Computed values

RbFeO₆Cl (P312) | DFT (r2SCAN) (remark: without LO-TO splitting) | top optical phonon 815 cm-1
TlAlMo2O8 (P-3m1) | LC-ωPBE | calculated band gap 11.07 eV
ZnTa2Se6 (P42/mnm) | DFT (r2SCAN) | volume 23.5 Å³/atom
Ag4ICl3 (Pm-3m) | hybrid DFT (HSE06) | calculated band gap 1.94 eV
Cu₂ZnSiS₂Te₂ (C2) | SCAN+rVV10 | hole mass (harmonic mean over directions) 0.379 m_e
SnPbAuBr₇ (P1) | PET-MAD-S 1.6 (machine-learned potential) | shear modulus (Hill average) 7.92 GPa | Young's modulus (Hill average) 20.01 GPa | Poisson's ratio (Hill average) 0.264 | longitudinal speed of sound in a polycrystal 2.103 km/s | transverse speed of sound in a polycrystal 1.192 km/s | elastic Debye temperature 124.0 K
PbB₂GeO₆ (R-3) | RPA@r²SCAN | energy of formation -2.15 eV/atom
Pb₃SnS₄ (C2/m), +0.75% (001) biaxial strain | DFT (r2SCAN) (remark: without LO-TO splitting) | top optical phonon 232 cm-1